With r²SCAN+rVV10, we obtain for H at an interstitial site near the interface between the MoS2 monolayer and its amorphous SiO2 overlayer (0.4 Å into monolayer MoS2 from interface 1, bonded to 1 O in charge state +1 and to 1 S in charge state -1) (remark: one site in one model; includes a wider rearrangement of the stack; its depth differs with its charge; the same calculation in HSE06 missed its lab check) a transition level above valence band of monolayer MoS2 (+1/-1) of 1.57 eV.
With HSE06+D3(BJ), we obtain for (V_S + F) near the interface of monolayer MoS2 with an overlying amorphous Al2O3 film (at a depth of 1.5 Å in single-layer MoS2 from interface 1) (remark: one site in one model; this method missed its lab check) a transition level above valence band of monolayer MoS2 (+1/0) of 1.22 eV and a transition level above valence band of monolayer MoS2 (0/-1) of 1.98 eV.